Calculated properties

r2SCAN+D3 predicts that cubic NdB₆ (Pm3̄m) has an elastic stiffness coefficient c33 of 495 GPa, an elastic stiffness coefficient c44 of 76.4 GPa and an elastic stiffness coefficient c66 of 76.4 GPa. Experimentally, it has a C44 of 59 GPa (single crystal, 200 K, ultrasonic). HSE06 hybrid DFT predicts that HfB2O5 (P21/c) has a theoretical energy gap of 6.30 eV.